Simulation summary

InLa2Ru6Si3 in #25, uniaxial strain ∥ [001]: -3% by DFT (PBEsol) (remark: doubtful) → energy relative to the unstrained cell 5.978 meV/atom
brannerite-type O6ThTi2 by rVV10 → calculated band gap 3.01 eV
Al2NbRu3 in #65 by DFT (PBEsol) → lattice constant a 4.286 Å, lattice constant b 12.73 Å, lattice constant c 3.072 Å, density 8.916 g/cm³, mean distance to the nearest neighbour 2.609 Å, shortest distance from Nb to its first shell of neighbours 2.637 Å
HfN3VZr in #164, P-3m1 ordered phase, 33% dissimilar pairs by WC → calculated band gap 0.00 eV